Simulation summary

[DFT-HSE06] 4H-SiC, C–C defect pair (C(i)–C(Si)), lowest-energy configuration for each charge state (remark: not checked against measurements): relaxation volume (charge state +1, electron reservoir at the VBM) = 0.4 Å^3, trace of the relaxation volume tensor for q = +1, E_F at the CBM = 0.8 Å^3, change in formation energy per unit tensile biaxial strain in the (001) plane for charge state +1 with the Fermi level at the valence band maximum = -34 meV/%, dE_f/dε for uniaxial stress ∥ [100] (ε > 0 in tension, q = +1, E_F = E_VBM, min. over orientations) = -82 meV/%, max. dE_f/dε over orientations (uniaxial stress ∥ [100], tensile ε > 0, q = +1, E_F = E_VBM) = 125 meV/%